Calculated properties

Formula; Space group; Theory; Wavenumber of the lowest-lying optical phonon at the Brillouin zone centre (negative if imaginary) [1/cm]
monoclinic ordered MgSiP0.5Sb0.5As; C2, monoclinic; DFT-PBEsol; 65.35
tetragonal In2B2AsSb3; P-4m2, tetragonal; PET-OMAD-S (machine-learned potential); 34.11